First-principles data

crystal; system; theory; remark; result
N_O + H near the interface of amorphous Al2O3 on amorphous In3GaZn2O8; 0.1 angstroms inside the In3GaZn2O8 (amorphous) from interface 1; HSE; "one site in one model; includes a wider rearrangement of the stack; an unsure charge correction; its depth differs with its charge; the passivant doesn't stay bonded at the defect; not checked against measurements"; "binding energy (positive if bound) relative to a free H atom (charge +4 before and after) 2.86 eV; binding energy (positive if bound) relative to a free H atom (charge +3 before and after) 1.97 eV"
B on Si's site with added H near the interface of pseudomorphic Si0.75Ge0.25 on Si(001); 3.4 Å into the Si from interface 1; r²SCAN; "one site in one model; the passivant doesn't stay bonded at the defect; not checked against measurements"; binding energy (positive if bound) relative to a free H atom (charge -1 before and after) 0.47 eV